DFT results

Calculations on Mg2Al4Ti2SO11 (P1) (far pair) with r2SCAN+rVV10 yield a theoretical maximum bandgap in the neighbourhood of the Fermi energy of 2.683 eV and a theoretical ε(lowest unoccupied) − ε(highest occupied) of 2.683 eV.
With PET-OMat-S (machine-learned potential), we obtain for a Zn substitutional on Ga (site 2 of 2) in orthorhombic BaGa4O7 (No. 31) (1 in 16) a ΔE_sub of 2.1 eV.
Calculations on Cu substituting for Zn in Mg2ZnS2Se (Cmc21) (1 in 8) with SevenNet-l3i5+D3(BJ) (machine-learned potential) yield a ΔE_sub of 1.4 eV.
Calculations on neutral Ti on the vanadium site in rhombohedral Ti2V3Fe (No. 166) (24-atom cell) with optB88-vdW yield an electronic density of states near the Fermi level (within about 0.4 eV) of 1.150 states/eV per atom.
With DFT-PBEsol, we obtain for Ru5Ir (P-62m) an electronic density of states near the Fermi level (within about 0.2 eV) of 0.750 states/eV per atom, a Hill shear modulus of 218.3 GPa, a VRH Young's modulus of 543.8 GPa, a C11 of 648.0 GPa, a C12 of 202.3 GPa and a C13 of 196.9 GPa.
With DFT (LDA), we obtain for tetragonal Ca2MnPd9 (No. 123) an electronic density of states near the Fermi level (within about 0.4 eV) of 0.861 states/eV per atom, a degree of spin polarisation around EF of 0.60 % and a maximum site-projected spin moment of 3.721 μB.
With DFT-PBEsol, we obtain for LaPrLi2In10 (I4/mmm) an electronic density of states near the Fermi level (within about 0.4 eV) of 0.759 states/eV per atom, a degree of spin polarisation around EF of 42.69 %, a maximum site-projected spin moment of 2.031 μB and an enthalpy of mixing ΔH_mix from the P4/mmm end members LaLiIn5 and PrLiIn5 of -1.199 meV per atom.
With MS-PBEl, we obtain for tetragonal MgY4Rh5 (No. 123) an electronic density of states near the Fermi level (within about 0.4 eV) of 0.410 states/eV per atom.
With DFT-HSE06, we obtain for a neutral native Zn interstitial in hexagonal Mg3Y3AgCuZn (No. 174) (27-atom cell, from the pure elements) (remark: doubtful: it includes the strain energy of another functional's geometry) a defect formation enthalpy ΔHf of 0.7 eV.
With DFT-HSE06, we obtain for a Pb substitutional on Cu in orthorhombic CuInSSe (No. 24) (1 in 8) a ΔE_sub of 2.0 eV.
Calculations on the (110) surface of Mg3RhCu2 (P4/mmm) (4.4 Å film) with v2-sregTM yield a WF of 3.6 eV.
With DFT-r2SCAN, we obtain for a Cu substitutional on Pd (site 2 of 4) in tetragonal PtPd9Au2 (No. 123) (1 in 18) a ΔE_sub of -0.2 eV.
Calculations on a Pd substitutional on Pt (site 1 of 2) in cubic Ti6Pt7Al16 (No. 225) (1 in 7) with rev-vdW-DF2 yield an electronic density of states near the Fermi level (within about 0.4 eV) of 0.358 states/eV per atom.
With DFT-PBEsol, we obtain for cubic Ba4Cu3O6Se (No. 229) an electronic density of states near the Fermi level (within about 0.4 eV) of 0.166 states/eV per atom.
With PET-OMAD-S (machine-learned potential), we obtain for the (100) orthorhombic YPd2Ga surface (No. 62) (10.9 Å film) a specific surface energy of 1.5 J/m2.
With AM05, we obtain for neutral Mo on the Te site (3-fold site) in monoclinic MoSn3S4Te4 (No. 8) (24-atom cell) an electronic density of states near the Fermi level (within about 0.4 eV) of 0.401 states/eV per atom.
With DFT-PBEsol, we obtain for the (001) surface of MnAu2Sn6 (Immm) (14.3 Å film) a ⟨dNN⟩ of 2.768 Å, a slab thickness d between the centres of the outermost atoms of 11.62 Å and a separation of the closest pair of atoms of 2.721 Å.
Calculations on a (010) film of BiSb3Te6 (about 8 Å thick (on the ordered crystal's own axes), with Se for the outermost Te) with DFT-r2SCAN yield an ionization potential of 5.0 eV.
Calculations on orthorhombic Cu3NiTe2Se2 (No. 35) with DFT-r2SCAN yield an electronic density of states near the Fermi level (within about 0.4 eV) of 0.724 states/eV per atom, a Hill shear modulus of 12.76 GPa, a VRH Young's modulus of 33.72 GPa, an enthalpy of mixing ΔH_mix from the P-43m end members Cu3NiTe4 and Cu3NiSe4 of -7.780 meV per atom and a polycrystalline longitudinal elastic wave velocity vl of 2.793 km s⁻¹.
Calculations on a film with its surfaces parallel to the (100) planes of CoPt2Ni (about 9 Å thick ({110} on the underlying tetragonal axes)) with DFT-PBEsol yield a WF of 5.3 eV.
Calculations on a film with its surfaces parallel to the (10-10) planes of Cu2Al (about 11 Å thick ({211} on the underlying cubic axes), with Ag for the outermost Al) with DFT-r2SCAN yield an electronic density of states near the Fermi level (within about 0.2 eV) of 0.270 states/eV per atom.
With DFT-r2SCAN, we obtain for a Se substitutional on N (site 1 of 3) in triclinic ScHf5N5 (No. 2) (1 in 15) an electronic density of states near the Fermi level (within about 0.4 eV) of 0.321 states/eV per atom.
With DFT-PBEsol, we obtain for tetragonal RuNi2Cu2Al5 (No. 123) a ΔHf of -0.5 eV atom⁻¹.
Calculations on the (100) surface of Ag2Zn8Ga (C2/m) (13.4 Å film) with DFT-HSE06 yield a theoretical band-gap energy of 0.0 eV.